{"formula": "Ga2AsSb", "sg": "I-42d", "xc": "hybrid DFT (HSE06)", "a-axis lattice constant [Å]": 5.910, "unit-cell edge length c [Å]": 11.78, "theoretical density [g/cc]": 5.427, "mean nearest-neighbor separation [Å]": 2.517, "closest atom–atom distance [Å]": 2.476}
{"formula": "YAgCuIn", "sg": "F-43m", "xc": "DFT-PBEsol", "elastic constant C44 [GPa]": 43.14, "Hill-averaged Poisson ratio": 0.345, "speed of sound (longitudinal, polycrystalline) [km/s]": 4.078, "transverse elastic wave velocity in the polycrystal [km/s]": 1.981, "Debye temperature from elastic wave velocities [K]": 248.4}
{"formula": "ordered Hf0.5Zr0.5N(010) surface", "sg": "Pmmn", "case": "4.5 Å film", "xc": "DFT (r2SCAN)", "E_vac − EF [eV]": 2.7}
{"formula": "MgLaSi2", "sg": "I41/amd", "case": "neutral Mg_Si (3-fold site), 32-atom cell", "xc": "DFT-PBEsol", "DOS near EF (about ±0.4 eV) [states/eV per atom]": 0.272}
{"formula": "CdHgZn3Se5", "sg": "Cm", "xc": "mTASK", "remark": "doubtful", "k at 589 nm": 0.223}
{"formula": "SrMg4Ge3", "sg": "P4/mmm", "xc": "hybrid DFT (HSE06)", "DOS near EF (about ±0.4 eV) [states/eV per atom]": 0.114}
{"formula": "Ni3Se4O10Cl2", "sg": "C2/m", "case": "Bi_Se, 1 in 8", "xc": "r2SCAN+rVV10", "remark": "not the ground state; doubtful: it includes the strain energy of another functional's geometry", "substitution energy [eV]": 0.3}
{"formula": "RbVBr3", "case": "(10-10) slab, about 13 Å thick, with Cs for the outermost Rb", "xc": "BEEF-vdW", "electron affinity [eV]": 2.2}
{"formula": "ordered Ge0.5Sn0.5O2", "sg": "I41md", "xc": "DFT-PBEsol", "atomic volume [Å3/atom]": 11}
{"formula": "ZrTi3Pt4Si4", "sg": "Pm", "case": "vanadium-for-Ti substitution (site 1 of 3), 1 in 6", "xc": "SevenNet-l3i5 (machine-learned potential)", "substitution energy [eV]": 1.1}
{"formula": "Ba3RuN3(0001) surface", "sg": "P63/m", "case": "10.9 Å film", "xc": "DFT (r2SCAN)", "electron affinity [eV]": 2.3}
{"formula": "Si7GeSn6", "sg": "Imm2", "case": "Bi_Sn (site 6 of 6), 1 in 12", "xc": "LAK", "remark": "doubtful: it includes the strain energy of another functional's geometry", "substitution energy [eV]": 1.4}
{"formula": "W3Pt", "sg": "Pm-3n", "xc": "SevenNet-0 (machine-learned potential)", "atomic volume [Å3/atom]": 16}
{"formula": "At2Br", "sg": "C2", "case": "2D slab, 4 layers", "xc": "r2SCAN+D3(BJ)", "calculated Eg (direct) [eV]": 1.069}
{"formula": "Sn4As3S", "sg": "Cmmm", "xc": "DFT (r2SCAN)", "a-axis lattice constant [Å]": 8.121, "b [Å]": 11.56, "unit-cell edge length c [Å]": 4.063, "theoretical density [g/cc]": 6.372, "mean nearest-neighbor separation [Å]": 2.861, "average bond length from S to its 6 closest atoms [Å]": 2.901}
{"formula": "La2Ni3Zn5", "sg": "P-4m2", "case": "neutral Ni_i, 30-atom cell", "xc": "AM05", "DOS near EF (about ±0.4 eV) [states/eV per atom]": 0.659}
{"formula": "platinum digermanide(110) surface", "sg": "Pnnm", "case": "16.9 Å film", "xc": "BEEF-vdW", "E_vac − EF [eV]": 4.5}
{"formula": "KNaSn2Cl6", "sg": "R3", "case": "neutral Sn vacancy (6-fold site), 40-atom cell", "xc": "hybrid DFT (HSE06)", "remark": "doubtful", "calculated largest eigenvalue gap in the neighborhood of the Fermi level [eV]": 1.273}
{"formula": "MnRh2Ga", "sg": "Fm-3m", "case": "(110) surface, 4.2 Å film", "xc": "HISS", "remark": "doubtful: it includes the strain energy of another functional's geometry", "specific surface energy [J/m2]": 1.9}
{"formula": "Co2NiCuAl4", "sg": "Amm2", "case": "neutral N interstitial, 32-atom cell, from the pure elements", "xc": "DFT (r2SCAN)", "formation energy [eV]": 1.6}
{"formula": "Y2CoPdC", "sg": "P4/mmm", "xc": "DFT-PBEsol", "DOS near EF (about ±0.4 eV) [states/eV per atom]": 0.489}
{"formula": "PdAu12In6", "sg": "R-3", "case": "(0001) surface, 8.0 Å film", "xc": "DFT (r2SCAN)", "specific surface energy [J/m2]": 0.5}
{"formula": "LaPtBi", "sg": "P63mc", "xc": "hybrid DFT (HSE06)", "remark": "doubtful: it includes the strain energy of another functional's geometry", "ΔHf [eV/atom]": -1.2}
{"formula": "B8 aluminium phosphide", "case": "Cr_Al, 1 in 18", "xc": "MS1", "remark": "doubtful: it includes the strain energy of another functional's geometry", "substitution energy [eV]": -0.1}